Crystal, System, Method, Remark, IIR per cell (E ⊥ surface) [km/mol]
amorphous SiO₂ surface carrying 4.1 × 10¹⁴ OH/cm², "band of the torsion of CH3 bonded to C (mixed with the Hf-N stretch of N bonded to two C and Hf; one mode per cell) at the reacting site before the step (O)2Hf(NEtMe)2* + H2O → (O)2Hf(NEtMe)(OH)* + HNEtMe (earlier: Hf(NEtMe)4 binds at O-H and loses NEtMe as HNEtMe, then the grafted group loses NEtMe as HNEtMe to another O-H), cell area 1.5 nm²", r²SCAN+rVV10, "not checked against measurements; one small patch, and a learned potential made the glass; less sure, as it couples to atoms that were held", 0.1